Simulation summary

- low-cristobalite SiO2(101) (single-silanol coverage: 4.9 nm⁻²), band of the O-H stretch of OH bonded to Si (3 modes per cell) at the reacting site before the step O-H* + SiPh(OMe)3 → O-SiPh(OMe)2* + MeOH, slab model with a cell area of 1.6 nm²: rev-vdW-DF2 (remark: such values missed their lab check in r2SCAN+rVV10) intensity-weighted band center in the harmonic approximation 3622 1/cm